{"compound": "alpha-cristobalite SiO2 (101) surface carrying 4.9 × 10¹⁴ single silanols/cm²", "system": "band of the antisymmetric C-H stretch of CH3 bonded to Si (6 modes per cell) at the reacting site before the step O-SiMe3* + SiH2Cl2 → O-SiH2Cl* + SiMe3Cl (earlier: SiMe3(NMe2) binds at O-H and loses NMe2 as HNMe2), 1.6 nm² cell", "method": "PBEsol", "remark": "not checked against measurements; rough, from few k-points", "IR intensity per cell summed over both in-plane directions [km/mol]": 15}
{"compound": "pristine β-Ga2O3(010)", "system": "band of the antisymmetric Mo-O stretch of O bonded to Ga and Mo (mixed with the Ga-O stretch of O bonded to Ga and Mo; one mode per cell) at the reacting site after the step MoO2Cl2 → MoO2Cl* + Cl*, 1.4 nm² cell", "method": "rev-vdW-DF2", "remark": "not checked against measurements; other bonds also changed, which the equation doesn't show; the product may have lower forms", "absolute IR intensity A per cell (E-field perpendicular to the surface) [km/mol]": 13}
{"compound": "β-Si3N4(0001) with 6.0 NH2 and 6.0 NH per nm²", "system": "band of the less bonded N-H stretch of hydrogen-bonded NH2 bonded to Hf and Si (one mode per cell) at the reacting site after the step N-HfCl3* + NH3 → N-HfCl2(NH2)* + HCl (earlier: HfCl4 binds at N-H and loses Cl as HCl), 1.5 nm² cell", "method": "PBEsol", "remark": "not checked against measurements; the product may have lower forms; rough, from few k-points", "IR intensity per cell summed over both in-plane directions [km/mol]": 220}
{"compound": "4H-SiC(0001), with one OH on each top Si atom", "system": "band of the O-H stretch of hydrogen-bonded OH bonded to Hf and Si (one mode per cell) at the reacting site after the step O-H* + HfCl4 → O-HfCl3* + HCl, 1.0 nm² cell", "method": "PBEsol", "remark": "not checked against measurements; an idealized termination; the product may have lower forms", "absolute IR intensity A per cell (E-field perpendicular to the surface) [km/mol]": 11}
{"compound": "AlN(10-10) surface with each top-layer Al capped by one OH and each top-layer N by one H", "system": "band of the bend of OH bonded to Al and Hf (the higher in wavenumber of 2 such; one mode per cell) at the reacting site after the step O-H* + HfCl4 → O-HfCl3* + HCl, 0.9 nm² cell", "method": "HSE06-D3(BJ)", "remark": "not checked against measurements; this method's intensities are noisy here, and weak ones by twofold or more; the product may have lower forms", "absolute IR intensity A per cell (E-field perpendicular to the surface) [km/mol]": 60}
{"compound": "otherwise H-passivated (110) surface of Ge", "system": "band of the wag of BH2 bonded to two Ge (one mode per cell) at the reacting site after the step B2H6(g) → BH3* + BH3(g) (at two bonded surface atoms (bare Ge and bare Ge)), 1.4 nm² cell", "method": "rev-vdW-DF2", "remark": "not checked against measurements; the product may have lower forms", "absolute IR intensity A per cell (E-field perpendicular to the surface) [km/mol]": 0.0}
{"compound": "clean Si(001)-(2×1) surface", "system": "band of the wag of PH2 bonded to Si (one mode per cell) at the reacting site after the step PH3(g) → PH2* + H* (at the two atoms of one dimer (bare Si and bare Ge)), 2.4 nm² cell", "method": "rev-vdW-DF2", "remark": "not checked against measurements; the product may have lower forms", "absolute IR intensity A per cell (E-field perpendicular to the surface) [km/mol]": 1.8}
{"compound": "hydroxylated α-Al2O3(0001) surface with 15.3 bridging OH groups per nm²", "system": "band of the umbrella of CH3 bonded to Si (3 modes per cell) at the reacting site before the step O-SiMe3* + AlMe3 → O-AlMe2* + SiMe4 (earlier: SiMe3(NMe2) binds at O-H and loses NMe2 as HNMe2), 1.4 nm² cell", "method": "rev-vdW-DF2", "remark": "not checked against measurements", "absolute IR intensity A per cell (E-field perpendicular to the surface) [km/mol]": 28}
{"compound": "bare (110)-oriented Mo", "system": "band of the in-plane vibration of H bonded to three Mo (mixed with the up-and-down vibration of H bonded to three Mo; 2 modes per cell) at the reacting site after the step OH* → O* + H* (earlier: OH is adsorbed alone), 1.1 nm² cell", "method": "r2SCAN+rVV10", "remark": "not checked against measurements; the product may have lower forms", "absolute IR intensity A per cell (E-field perpendicular to the surface) [km/mol]": 0.2}
{"compound": "bare (111)-oriented Ir", "system": "band of the antisymmetric C-H stretch of CH2 bonded to C and Ir (one mode per cell) at the reacting site after the step Ru(EtCp)2 → C14H17Ru* + H* (Ru(EtCp)2 dissociates at a C-H bond of an ethyl's CH3), 1.0 nm² cell", "method": "rev-vdW-DF2", "remark": "not checked against measurements; the product may have lower forms", "absolute IR intensity A per cell (E-field perpendicular to the surface) [km/mol]": 0.5}
{"compound": "O-terminated TiN(111) (a full O layer at the next N sites) with H on 1/3 of the O atoms", "system": "band of the symmetric Mo-O stretch of O bonded to Mo (one mode per cell) at the reacting site after the step O-H* + MoO2Cl2 → O-MoO2Cl* + HCl, 0.9 nm² cell", "method": "r2SCAN+rVV10", "remark": "not checked against measurements; an idealized termination; the product may have lower forms", "absolute IR intensity A per cell (E-field perpendicular to the surface) [km/mol]": 56}
{"compound": "hydroxylated (-111)-oriented monoclinic HfO2 surface with 2.3 × 10¹⁴ terminal and 2.3 × 10¹⁴ bridging OH per cm²", "system": "band of the twist of CH2 bonded to C and Si (mixed with the rock of CH3 bonded to C; the lower in wavenumber of 2 such; one mode per cell) at the reacting site after the step O-H* + Si(nPr)Cl3 → O-Si(nPr)Cl2* + HCl, 1.3 nm² cell", "method": "PBEsol", "remark": "not checked against measurements; the product may have lower forms", "absolute IR intensity A per cell (E-field perpendicular to the surface) [km/mol]": 0.0}
{"compound": "bare (111)-oriented Al", "system": "band of the antisymmetric deformation of CH3 bonded to N (4 modes per cell) at the reacting site before the step SiMe3* → SiMe2* + Me* (earlier: SiMe3(NMe2) dissociates at its bond to NMe2), 1.1 nm² cell", "method": "r2SCAN+rVV10", "remark": "not checked against measurements", "absolute IR intensity A per cell (E-field perpendicular to the surface) [km/mol]": 5.0}
{"compound": "InGaZnO4 (amorphous, surface OH: 6.9 nm⁻²)", "system": "band of the Al-O stretch of O bonded to Al and two Zn (one mode per cell) at the reacting site after the step O-AlCl2* + H2O → O-AlCl(OH)* + HCl (earlier: AlCl3 monomer binds at O-H and loses Cl as HCl), 1.2 nm² cell", "method": "PBEsol", "remark": "not checked against measurements; one small patch, and a learned potential made the glass; the product may have lower forms; rough, from few k-points", "IR intensity per cell summed over both in-plane directions [km/mol]": 160}
{"compound": "bare (0001)-oriented Ru", "system": "band of the rock of CH3 bonded to N (mixed with the antisymmetric N-C stretch of CH3 bonded to N; the 2nd highest in wavenumber of 3 such; 6 modes per cell) at the reacting site after the step Ti(NMe2)4 → Ti(NMe2)3* + NMe2*, 1.0 nm² cell", "method": "rev-vdW-DF2", "remark": "not checked against measurements; the product may have lower forms", "absolute IR intensity A per cell (E-field perpendicular to the surface) [km/mol]": 0.4}